Computed values

formula & symmetry & lab value & functional & result \\
\hline
Mg(NH3)2Br2 & Pnma, orthorhombic & - & r2SCAN+rVV10 & gap slope with pressure 120 meV/GPa; theoretical gap slope with log volume -2.50 eV; theoretical least direct gap slope with log volume -2.50 eV; hydrostatic bulk modulus 20.9 GPa \\
ZrRhIrAl intermetallic & F-43m, cubic & - & DFT-r2SCAN & unscreened plasma energy of free electrons 4.19 eV; lowest plasmon 15.76 eV; sunlight absorbed by an opaque piece 51 %; daylight through a 10 nm film 35 %; mean interband ε2 from 800 to 2500 nm 22 \\
La2In3Sn3 & Pmmm & - & DFT-r2SCAN & width of hyperbolic range 0.00 eV; mean interband ε2 from 800 to 2500 nm 51 \\
NbNi14Sn & P4/mmm & - & DFT-r2SCAN & electrons per atom (filled shells, Nb 4d) 4.4; band centre from the Fermi level (filled shells, Nb 4d) -3.44 eV; electrons per atom (filled shells, Ni 3d) 8.8; band centre from the Fermi level (filled shells, Ni 3d) -2.18 eV; electrons per atom (filled shells, Sn 5s) 1.4; band centre from the Fermi level (filled shells, Sn 5s) -9.17 eV \\
BaAl2S4 (barium aluminum sulfide) & I422, tetragonal & - & r2SCAN+rVV10 & bulk over shear modulus 1.67; longitudinal sound speed 4.82 km/s; transverse sound speed 2.78 km/s; mean sound speed 3.09 km/s; Debye temperature 313 K; minimum lattice thermal conductivity 0.67 W/(m K) \\
CaSbO2I & P21/m, monoclinic & - & DFT-r2SCAN & energy above hull 14 meV/atom; cohesive energy 4.32 eV/atom; density 4.79 g/cm³; formation energy with spin-orbit coupling -1.995 eV/atom \\
Na2MgSiO4 & Pna21, orthorhombic & Na2MgSiO4 (isometric): refractive index 1.523 (at 589 nm) & r2SCAN shifted to the HSE06 gap & refractive index at 589 nm (along a) 1.55; refractive index at 589 nm (along b) 1.55; refractive index at 589 nm (along c) 1.54 \\
Y2Sc2Ge2C & I4/mmm, tetragonal & - & DFT-r2SCAN & formation energy -1.01 eV/atom \\
CaPtInSn intermetallic & Amm2, orthorhombic & - & DFT-r2SCAN & states at Fermi level with spin-orbit coupling 0.31 per eV per atom \\
K2HgPo & Fm-3m, cubic & - & r2SCAN shifted to the HSE06 gap + spin-orbit coupling & refractive index at long wavelengths 2.88; electronic permittivity 8.27; refractive index at 589 nm 3.80; onset of direct absorption at 1 per μm 1.45 eV; theoretical onset above band gap 0.00 eV; onset of direct absorption at 10 per μm 1.77 eV \\
HfRhAu2 intermetallic & Pmmn, orthorhombic & - & DFT-r2SCAN & formation energy -0.62 eV/atom \\
BaCo2In9 & P6/mmm & - & DFT-r2SCAN & interband ε2 (3 eV) 19; interband ε2 (5 eV) 5.4 \\
Ca2IrAu3Ga4 & P-4m2 & - & DFT-r2SCAN & states at the Fermi level per eV per atom of its element (Ca 3d) 0.31; states at the Fermi level per eV per atom of its element (Ir 5d) 0.34; states at the Fermi level per eV per atom of its element (Au 5d) 0.083; states at the Fermi level per eV per atom of its element (Ga 4s) 0.040; states at the Fermi level per eV per atom of its element (Ga 4p) 0.39 \\
CsMnPuI6 & P312 & - & r2SCAN+U+rVV10 & nearest neighbours (Mn–I) 2.93 Å; nearest neighbours (Pu–I) 3.10 Å; nearest neighbours (Cs–I) 3.77 Å \\
Y7RhS5 (yttrium rhodium sulfide) & Cmcm, orthorhombic & - & DFT-r2SCAN & mean Bader basin volume (Y) 16.9 Å³; mean Bader basin volume (Rh) 39.7 Å³; mean Bader basin volume (S) 26.9 Å³ \\
CoRhIr2 & I4/mmm & - & DFT-r2SCAN & nearest neighbours (Co–Ir) 2.66 Å; nearest neighbours (Rh–Ir) 2.66 Å \\
Sc4RhPt2Ag intermetallic & R-3m, rhombohedral & - & DFT-r2SCAN & plasma frequency 4.80 eV; rms Fermi velocity 5.84 ×10⁵ m/s; resistivity times mean free path 13.0 ×10⁻¹⁶ Ω m²; lowest plasma frequency 4.61 eV; highest plasma frequency 4.89 eV; resistivity times mean free path along best axis 12.7 ×10⁻¹⁶ Ω m² \\
YNiGe3 (yttrium nickel germanide) & Cmmm, orthorhombic & - & DFT-r2SCAN & plasma frequency 4.11 eV; rms Fermi velocity 6.85 ×10⁵ m/s; resistivity times mean free path 21.4 ×10⁻¹⁶ Ω m²; lowest plasma frequency 2.53 eV; highest plasma frequency 4.81 eV; resistivity times mean free path along best axis 15.7 ×10⁻¹⁶ Ω m² \\
BaSrZnSe3 (barium strontium zinc selenide) & Pnma, orthorhombic & - & r2SCAN+rVV10 & mean Bader charge (Ba) 1.45 e; mean Bader charge (Sr) 1.53 e; mean Bader charge (Zn) 0.75 e; mean Bader charge (Se) -1.24 e \\
NaTlRuCl6 & C2 & - & r2SCAN+rVV10 shifted to the HSE06 gap & refractive index at long wavelengths 2.14; electronic permittivity 4.58; refractive index at 589 nm 2.31; birefringence at long wavelengths 0.096; birefringence at 589 nm 0.257; onset of direct absorption at 1 per μm 1.64 eV \\
Y8CoAl3 intermetallic & P63mc, hexagonal & - & DFT-r2SCAN & bulk over shear modulus 1.63; longitudinal sound speed 4.69 km/s; transverse sound speed 2.73 km/s; mean sound speed 3.02 km/s; Debye temperature 304 K; minimum lattice thermal conductivity 0.64 W/(m K) \\
FeNi3Rh intermetallic & Cmcm, orthorhombic & - & DFT-r2SCAN & states at the Fermi level per eV per atom of its element (Fe 3d) 0.51; states at the Fermi level per eV per atom of its element (Ni 3d) 0.98; states at the Fermi level per eV per atom of its element (Rh 4d) 0.60 \\
SrScPt2Ga intermetallic & I-4m2, tetragonal & - & DFT-r2SCAN & permittivity at 633 nm (ε1) 1.4; permittivity at 633 nm (ε2) 12 \\
YMgAlSe4 (yttrium magnesium aluminum selenide) & Imma, orthorhombic & - & r2SCAN+rVV10 & gap slope with pressure 2.9 meV/GPa; theoretical gap slope with log volume -0.19 eV; theoretical least direct gap slope with log volume -0.19 eV; hydrostatic bulk modulus 66.8 GPa \\
MnGa2Br6Cl2 & C2/m, monoclinic & - & DFT-HSE06 & theoretical least direct gap 4.11 eV \\
Ba4Te3 (barium telluride) & R-3m, rhombohedral & - & r2SCAN+rVV10 & mean Bader charge (Ba) 1.20 e; mean Bader charge (Te) -1.46 e \\
Hf6RuSi2 & P-62m & - & DFT-r2SCAN & mean Bader charge (Hf) 1.05 e; mean Bader charge (Ru) -2.40 e; mean Bader charge (Si) -1.94 e \\
Tl2Cr2GeSe6 & C2/m & - & r2SCAN+rVV10 & hole mass (normal to the ab plane) 0.23 m_e; hole mass (along a) 0.77 m_e; hole mass (along b) 8.9 m_e \\
La2Pd6Cu & C2/m & - & DFT-r2SCAN & interband ε2 (3 eV) 14; interband ε2 (5 eV) 9.4 \\
NiICl & C2/m, monoclinic & - & r2SCAN+U+rVV10 shifted to the HSE06 gap & refractive index at long wavelengths 2.18; electronic permittivity 4.75; refractive index at 589 nm 2.30; birefringence at long wavelengths 0.095; birefringence at 589 nm 0.119; onset of direct absorption at 1 per μm 3.07 eV \\
Be2PH & Pm & - & DFT-r2SCAN & theoretical least direct gap 2.67 eV \\
Mn2Ge (manganese germanide) & I4/mmm, tetragonal & - & DFT-r2SCAN & absorption of a small sphere in water (400 to 700 nm) 16 μm²/μm³; absorption of a small sphere in water (700 to 1350 nm) 4.8 μm²/μm³ \\